Computed values

At the ωB97M-V/SMD//B3LYP-D4 with no outer waters level, aqueous [WO2F(OH)(H2O)2] (distorted octahedral, singlet) shows an IAO charge on W of 2.10 e, an intrinsic atomic orbital (IAO) partial charge of the F ligand of -0.57 e, a mean intrinsic atomic orbital (IAO) charge per oxo group of -0.71 e, an intrinsic atomic orbital (IAO) charge of the hydroxo ligand of -0.41 e, an average IAO charge per water ligand of 0.15 e and an intrinsic atomic orbital (IAO) charge of the most positive hydrogen of 0.440 e. At the PBEsol ΔSCF on r²SCAN+rVV10 geometries level, a surface Hf atom (bonded to 5 O, and to Cl of the adsorbate; 0.9 Å below the adsorbate-free surface's top heavy atom; one of 2 alike) beside the adsorbed product of the step HfCl3* → HfCl2* + Cl* (earlier: HfCl4 dissociates at its bond to Cl) on bare m-HfO$_{2}$(-111) surface (θ = 0.76 nm⁻²) (remark: its lab check passed, but had no case like this; its calibration, in a metal, may not carry over; the product may have lower forms; less sure for a transition metal in a compound) shows an E$_{B}$(Hf 4f7/2) (adsorbate-free surface E$_{vac}$ = 0, calibrated to one experimental line) of 21.35 eV. At the HSE06 on r²SCAN+rVV10 geometries level, anatase TiO$_{2}$ co-doped with 1 Mg and 2 Ta on Ti sites per 16 formula units (energetically preferred among sampled configurations, mechanically free) (remark: the same calculation in r2SCAN+rVV10 missed its lab check; the rutile cell can't hold a distortion that may lower it; these methods wrongly put other TiO2 phases below rutile) shows a ΔE vs. rutile of -79.8 meV per formula unit. At the transition-state theory on rev-vdW-DF2//r²SCAN+rVV10 level, the reaction [C6H5N]H* + Ru(EtCp)2 → [C6H5N]Ru(EtCp)* + EtCpH (Ru(EtCp)2 = bis(ethylcyclopentadienyl)ruthenium) at a full inhibitor layer of aniline (bound by aniline + OH* → C6H6N* + H2O; 3.9 per nm²) on amorphous Ta2O5 with 4.7 OH per nm² (1.27 nm² cell, gas at 10 Pa) (remark: not checked against measurements; a higher saddle may lie on the way; a spectator ligand has slipped on or left its metal; an unconfirmed saddle; one patch of a glass that a learned potential made; the separated products may be too high; the slab has a lower form; with estimated vibrations) shows a log10 of the site-normalized net reaction rate in s⁻¹ at 150 °C, with competing channels neglected of -40.8, a log10 of the site-normalized net reaction rate in s⁻¹ at 250 °C, with competing channels neglected of -33.5 and a log10 of the site-normalized net reaction rate in s⁻¹ at 350 °C, with competing channels neglected of -28.5. At the HSE06-D3//r²SCAN+rVV10 level, hexafluorobutadiene adsorbed on Si(111), with one CH3 on each top Si atom (coverage 0.87 × 10¹⁴ cm⁻², molecular state) (remark: not checked against measurements) shows an E$_{ads}$ (negative for stable adsorption) of -0.28 eV. According to r²SCAN with semicore states, an O atom (bonded to 1 In, 1 Ga and 2 Zn at 1.80 to 2.30 Å) in underdense amorphous InGaZnO$_{4}$ of density 5.24 g/cm³ (non-defective cell, melt-quench realization 6) (remark: such values missed their lab check; a learned potential made the glass) has a ¹⁷O quadrupolar coupling constant C_Q of 3.67 MHz. At the rev-vdW-DF2 level, the reaction AlClI3* → AlI3* + Cl* on Al-terminated θ-CuAl2(001) (remark: this method puts whole depositions too far uphill; an adsorbate has partly split) shows a ΔE$_{rxn}$ (species adsorbed separately) of -0.19 eV. According to rev-vdW-DF2, Zn in place of one Si atom in the top plane of the Si-terminated tetragonal MoSi2(112) surface (remark: this method missed its lab check on pure metals) has a reaction energy ΔE for host + Zn(s) → Zn-substituted host + Si(s) of 0.08 eV and a segregation energy relative to the equivalent site 4.4 Å below the surface (negative if this site is favored) of -1.11 eV. According to r²SCAN+rVV10, Sn5 cluster on Ta(110) (most favorable stacked or standing-up configuration) has a r$_{min}$(Sn-Sn) within the cluster of 2.95 angstrom, a min. distance to a surface tantalum atom of 2.76 angstrom, a net Bader charge of the cluster of -1.13 e, a net Hirshfeld spin moment of the cluster of 0.0 μB and a cluster/support interaction energy with the isolated cluster kept at its adsorbed geometry (positive for attraction) of 11.06 eV. According to r²SCAN ΔSCF, an O atom (neighbours Ga at 1.82 Å (which has 4 O), In at 2.13 Å (6 O), In at 2.31 Å (5 O); 2.36 Å from the defect) at an O vacancy (charge 0; the missing O was bonded to 2 Ga and 1 Zn; nearest metals Ga at 1.4 Å, Ga at 1.5 Å, Zn at 2.1 Å, Ga at 2.8 Å and Ga at 3.7 Å) in amorphous indium gallium zinc oxide with an atomic ratio of In:Ga:Zn = 2:1:1 (remark: not checked against measurements; a learned potential made the glass) has an O 1s core-level shift (CLS) from the mean O binding energy in the pristine film of 0.10 eV. According to HSE06 on r²SCAN geometries, a Zn atom (bonded to 4 O; 3.04 Å from the defect) at an O vacancy holding one H (charge +1; as H on metal; the missing O was bonded to 1 Ga and 3 Zn; nearest metals Ga at 1.8 Å, Zn at 1.9 Å, Zn at 2.4 Å, Zn at 3.0 Å and Zn at 3.2 Å) in amorphous Ga-Zn oxide (Ga:Zn = 1:2) (remark: such values missed their lab check; a learned potential made the glass) has a C_Q (e²qQ/h) of ⁶⁷Zn of -28.0 MHz. At the r²SCAN+rVV10 level, the (0001) surface of β-Si$_{3}$N$_{4}$ bearing 6.0 NH$_{2}$ and 6.0 NH per nm², after 2.0 NH$_{2}$ per nm² were replaced by F (1.50 nm² surface cell) (remark: from a provisional projection) shows an average ICOHP of the F-Si bonds for added F coordinated to 1 Si of -8.54 eV and an ICOBI bond index of the F–Si bonds, averaged over added F with Si coordination number 1 of 0.62. According to LAK on r²SCAN geometries, an O atom (neighbours Ga at 1.85 Å (which has 4 O), Zn at 2.02 Å (4 O), In at 2.23 Å (4 O), In at 2.34 Å (6 O); 2.58 Å from the defect) at an O vacancy (charge +1; the missing O was bonded to 1 In, 1 Ga and 1 Zn; nearest metals In at 2.1 Å, Zn at 2.2 Å, Ga at 2.5 Å, Zn at 3.4 Å and Zn at 3.5 Å) in amorphous In-Ga-Zn oxide (In:Ga:Zn = 2:1:2) (remark: not checked against measurements; a learned potential made the glass; it may ionize in a larger cell; this form is never the stable one in HSE06) has an isotropic component of the ¹⁷O hyperfine tensor of -52.0 MHz, a smallest-magnitude ¹⁷O A-tensor principal component of -41.7 MHz, an intermediate-magnitude ¹⁷O A-tensor principal component of -42.1 MHz and a ¹⁷O hyperfine tensor eigenvalue of greatest magnitude of -72.1 MHz. At the harmonic transition-state theory on rev-vdW-DF2 level, the reaction SiH4* + I* → SiH3* + HI* on Si-terminated TaSi2(10-12) (remark: this method missed its lab check on barriers; the barrier may be far too high, as the path may not begin at the reactant's lowest pose) shows a log10 of the backward rate constant in site⁻¹ s⁻¹ at 300 °C and unit coverages of 10.2. According to LAK on r²SCAN geometries, an In atom (bonded to 6 O; 3.69 Å from the defect) at an O vacancy holding one H (charge -1; as H on metal; the missing O was bonded to 3 In; nearest metals In at 1.5 Å, In at 2.1 Å, In at 2.4 Å, Zn at 2.4 Å and In at 3.6 Å) in non-crystalline In-Zn oxide of metal composition In:Zn = 2:1 (remark: such values missed their lab check, which had only other elements; a learned potential made the glass; it may ionize in a larger cell; metals trap two of the electrons, and in HSE06 such forms are almost never as stable as charge +1; includes a lasting rearrangement of the glass) has a quadrupole coupling constant C_Q of ¹¹⁵In of 196 MHz. According to a collision-limit estimate on r²SCAN-D4//PBE0-D3(BJ), the gas-phase reaction PCl → P + Cl (remark: not checked against measurements) has a log10 k$_{∞}$ (s⁻¹), upper bound, 200 °C of -23.0, a log10 k$_{∞}$ (s⁻¹), upper bound, 300 °C of -16.4 and a log10 k$_{∞}$ (s⁻¹), upper bound, 400 °C of -11.8.